{"compound": "4H-silicon carbide", "space_group": "No. 186", "system": "Pt incorporated on the Si sublattice (PtSi), 4H polytype, charge +1, spin 1/2, on the hexagonal site of Si, about Cs symmetry, nucleus: Si with 4 C at 1.87 to 1.90 Å, 3.14 Å from the atom with the most spin", "method": "DD-PBE0 on HSE06 geometries", "remark": "the isotropic part lacks core polarization", "isotropic part of the ²⁹Si hyperfine tensor [MHz]": -20.6, "axial component b of the ²⁹Si hyperfine tensor (A∥ = a + 2b) [MHz]": -1.54}